DFT results

[N12-SX] β-Sr2GeN2(110) surface, film thickness 9.7 Å: computed smallest direct gap = 1.092 eV
[PBEsol+D3(BJ)] CuBSSe(010) surface (Cc, no. 9), film thickness 7.2 Å: computed smallest direct gap = 1.335 eV
[HSE] IrAsTe (Pca21), (010) surface, 18.5 Å film: computed smallest direct gap = 1.279 eV
[HSE] ZnCd4STe4(11-20) surface (R3m, no. 160), film thickness 8.9 Å: computed smallest direct gap = 2.236 eV
[HSE] K2SrZn2S4 (C2/m), (010) surface, 4.0 Å film: computed smallest direct gap = 3.431 eV
[HSE] GaAg2BO4(100) surface (I-4, no. 82), film thickness 7.3 Å: computed smallest direct gap = 2.579 eV
[HSE12s] YFBr2 (P63/mmc), sheet, 2 layers: computed smallest direct gap = 5.295 eV
[HSE] KBS2 (R-3c), (10-11) surface, 10.7 Å film: computed smallest direct gap = 3.527 eV
[HSEsol] BiCuBaSe3(010) surface (P2_1/m, no. 11), film thickness 6.2 Å: computed smallest direct gap = 1.546 eV
[HSE] BiCdCsBr6 (P312, no. 149): computed smallest direct gap = 4.448 eV
[HSE06+D3] VTe2H (R3m), sheet, 1 layer: computed smallest direct gap = 1.931 eV, hole mass (harmonic mean over directions) = 0.326 m_e
[HSE12] Ti2CeO6(11-20) surface (P-31m, no. 162), film thickness 7.6 Å: computed smallest direct gap = 4.064 eV; vs experiment: bulk Ti2CeO6 (C2/m): band gap 2.7 eV
[HSE] NbYN2(100) surface (Pnma, no. 62), film thickness 5.6 Å: computed smallest direct gap = 0.574 eV
[HSE06+D3] CdAt2 (P-3m1), sheet, 1 layer: computed smallest direct gap = 2.846 eV
[HSE] SrY2Te4 (Cmcm), (110) surface, 8.3 Å film: computed smallest direct gap = 2.531 eV
[sX-LDA] alpha-PbO2-type magnesium fluoride(010) surface, film thickness 5.6 Å: computed smallest direct gap = 8.759 eV; vs experiment: bulk MgF2 (P42/mnm): band gap 12.2 eV
[HISS] rutile molybdenum dioxide(110) surface, film thickness 3.5 Å (remark: doubtful): computed smallest direct gap = 0.643 eV
[HSE06+D3] Zr2Se3Te (Cc, no. 9): computed smallest direct gap = 0.563 eV
[r²SCAN+D3(BJ)-ATM] CuCdAlS3 (Cm), (010) surface, 3.8 Å film: computed smallest direct gap = 2.086 eV
[HSEsol+SOC] Ca3SrGe2(110) surface (Pmc2_1, no. 26), film thickness 12.8 Å: computed smallest direct gap = 0.517 eV
[HSE] Na3Sr3Sb2Bi (P-62m): computed smallest direct gap = 1.194 eV, hole mass (harmonic mean over directions) = 0.279 m_e
[HSE] GaCd2CuS4 (Cm, no. 8): computed smallest direct gap = 1.114 eV
[TASK] In2SeS (Pmn2_1, no. 31), nanosheet, N = 2 layers: computed smallest direct gap = 2.327 eV
[HSEsol] AgLaCs2I6, (10-10) thin film, approximately 7 Å thick, with Br on the outermost I sites: computed smallest direct gap = 3.835 eV